First-principles data

Crystal & Symmetry & System & Functional & Remark & Result \\
\hline
triclinic FeCo$_{4}$Ni$_{7}$ & P$\bar{1}$ & - & r²SCAN & - & electronic density of states near the Fermi level (within about 0.4 eV) 0.833 states/eV per atom; spin polarization near the Fermi level -67.53 %; max. atomic spin moment m$_{s}$ 3.079 μB \\
monoclinic Ag$_{4}$Al & C2/m & Zn$_{Ag}$, 1-in-24 replacement & r²SCAN & - & ΔE$_{sub}$ -0.04 eV \\
(11$\bar{2}$0)-oriented rhombohedral BeCd$_{2}$ZnS$_{4}$ surface & R3m & 7.7 Å thin film & GGA-PBEsol & - & surface energy γ 0.31 J m⁻² \\
monoclinic ordered Hf$_{0.5}$Ti$_{0.5}$SSe & C2/m & two-dimensional crystal, 4-layer slab & DFT-LDA & doubtful & workfunction 5.78 eV \\